Calculated properties

formula	system	theory	remark	common logarithm of the forward reaction rate coefficient (per second, from the adsorbed state) at 250 °C
amorphous SiO2 with 4.1 OH/nm²	reaction [C2H3O2]* + Ru(EtCp)2 → EtCp* + [C2H3O2]Ru(EtCp) (Ru(EtCp)2 = bis(ethylcyclopentadienyl)ruthenium) at a full inhibitor layer of acetic acid (bound by AcOH + OH* → C2H3O2* + H2O; 3.4 per nm²), less one molecule per cell,, 1.45 nm² cell, gas at 10 Pa	transition-state theory on optB88-vdW//r2SCAN+rVV10	not checked against measurements; from a constrained structure, not a true saddle; one patch of a glass that a learned potential made; the slab has a lower form; with estimated vibrations	-16.6
a-Si3N4 with 4.3 NH2/nm² and 4.3 NH/nm²	reaction [C5H7O2]* + HfCp(NMe2)3 → NMe2* + [C5H7O2]Hf(C5H5)(NMe2)2 (HfCp(NMe2)3 = (cyclopentadienyl)tris(dimethylamido)hafnium) at a full inhibitor layer of acetylacetone (enol) (bound by Hacac + NH2* → C5H7O2* + NH3; 3.4 per nm²), less one molecule per cell,, 1.16 nm² cell, gas at 10 Pa	transition-state theory on HSE06-D3(BJ)//r2SCAN+rVV10	not checked against measurements; from a constrained structure, not a true saddle; its edge-sharing tetrahedra may be unusually reactive; one patch of a glass that a learned potential made; the slab has a lower form; with estimated vibrations	-32.8
amorphous HfO2 with 6.7 OH/nm²	reaction [C5H7O2]* + Hf(NMe2)4 → NMe2* + [C5H7O2]Hf(NMe2)3* (Hf(NMe2)4 = tetrakis(dimethylamido)hafnium) at a full inhibitor layer of acetylacetone (enol) (bound by Hacac + OH* → C5H7O2* + H2O; 3.3 per nm²), less one molecule per cell,, 1.19 nm² cell, gas at 10 Pa	transition-state theory on ωB97M-V//r2SCAN+rVV10	not checked against measurements; from a constrained structure, not a true saddle; one patch of a glass that a learned potential made; the constraint may raise the top; with estimated vibrations	-8.7
clean ruthenium (0001) surface	reaction SiMe3Cl → SiC2H6* + CH3* + Cl* (SiMe3Cl = chlorotrimethylsilane), 1.01 nm² cell, gas at 10 Pa	transition-state theory on optB88-vdW//r2SCAN+rVV10	r2SCAN+rVV10 missed its lab check on sticking probabilities; with estimated vibrations	5.5
clean tungsten (110) surface	reaction Mo(NtBu)2(NMe2)2 → Mo(NtBu)(NMe2)2* + NtBu* (Mo(NtBu)2(NMe2)2 = bis(tert-butylimido)bis(dimethylamido)molybdenum) at a full inhibitor layer of pyridine (bound by pyridine → C5H4N* + ½ H2; 4.7 per nm²), 1.48 nm² cell, gas at 10 Pa	transition-state theory on rev-vdW-DF2//r2SCAN+rVV10	not checked against measurements; a surface atom is drawn up, over an unknown barrier; from a constrained structure, not a true saddle; with estimated vibrations	-49.3
amorphous Al2O3 with 7.2 OH/nm²	reaction [C4H12NSi]* + Mo(cht)(CO)3 → [C4H12NSi]Mo(cht)(CO)2* + CO (Mo(cht)(CO)3 = tricarbonyl(cycloheptatriene)molybdenum) at a full inhibitor layer of bis(dimethylamino)dimethylsilane (bound by SiMe2(NMe2)2 + H* → SiC4H12N* + C2H7N; 1.8 per nm²), less one molecule per cell,, 1.11 nm² cell, gas at 10 Pa	transition-state theory on optB88-vdW//r2SCAN+rVV10	not checked against measurements; from a constrained structure, not a true saddle; one patch of a glass that a learned potential made; the constraint may raise the top; the slab has a lower form; with estimated vibrations	-5.2
bare TiN(100)	reaction Ru(tmm)(CO)3 → Ru(tmm)(CO)2* + CO* (Ru(tmm)(CO)3 = tricarbonyl(trimethylenemethane)ruthenium) at a full inhibitor layer of 1,2,4-triazole (bound by triazole → C2H2N3* + ½ H2; 5.6 per nm²), less one molecule per cell,, 1.78 nm² cell, gas at 10 Pa	transition-state theory on optB88-vdW//r2SCAN+rVV10	not checked against measurements; a higher saddle may lie on the way; an unconfirmed saddle; its electronic state is in doubt; with estimated vibrations	-5.7